Calculated properties

crystal  space group  method  mass density [g/cm^3]  formation energy with respect to competing phases [meV/atom]
Fr7Ni2Cl11  C2/m  r²SCAN+U  4.63  41